Within r2SCAN, NaPO3 (P-1) is found to have a magnetic moment per atom of 0.00 μ_B/atom.

Within r2SCAN, orthorhombic NiO4Os (Cmmm, no. 65) is found to have a magnetic moment per atom of 0.16 μ_B/atom.

hexagonal AlYZn (P63/mmc, no. 194) was studied in r2SCAN, where its magnetic moment per atom equals 0.00 μ_B/atom.

orthorhombic AlBa4O8Sb (Cmmm, no. 65) was studied in r2SCAN, where its magnetic moment per atom equals 0.00 μ_B/atom.